First-principles data

Q: What does LDA give for tetragonal ordered Hf0.5Ti0.5N in No. 123?
A: The lattice constant a is 3.072 Å, the lattice constant c is 4.343 Å, the density is 10.31 g/cm³, the mean distance to the nearest neighbour is 2.171 Å and the shortest distance between two atoms is 2.171 Å.

Q: What does PET-OMAD-S (machine-learned potential) give for the (10-10) surface of Pd2Si in P-62m (5.6 Å film)?
A: The surface energy is 1.73 J/m².